CoIrS4 in P2_1/c, monoclinic | r²SCAN | electrons per atom (filled shells, Co 3d): 7.7 | band centre from the Fermi level (filled shells, Co 3d): -2.26 eV | electrons per atom (filled shells, Ir 5d): 7.6 | band centre from the Fermi level (filled shells, Ir 5d): -4.50 eV | electrons per atom (filled shells, S 3p): 4.3 | band centre from the Fermi level (filled shells, S 3p): -5.88 eV
Pd3CuAl in Cmcm, orthorhombic | r²SCAN | electrons per atom (filled shells, Pd 4d): 9.4 | band centre from the Fermi level (filled shells, Pd 4d): -3.18 eV | electrons per atom (filled shells, Cu 3d): 9.7 | band centre from the Fermi level (filled shells, Cu 3d): -2.56 eV | electrons per atom (filled shells, Al 3p): 2.1 | band centre from the Fermi level (filled shells, Al 3p): -4.19 eV
BiZr2O2 in I4/mmm, tetragonal | r²SCAN | electrons per atom (filled shells, O 2p): 4.9 | band centre from the Fermi level (filled shells, O 2p): -6.62 eV
gamma-Zr(H2PO4)(PO4)·2H2O | r2SCAN+rVV10 | electrons per atom (filled shells, Zr 4d): 1.7 | band centre from the valence band top (filled shells, Zr 4d): -3.83 eV | electrons per atom (filled shells, H 1s): 0.4 | band centre from the valence band top (filled shells, H 1s): -6.62 eV | electrons per atom (filled shells, P 3p): 1.0 | band centre from the valence band top (filled shells, P 3p): -5.14 eV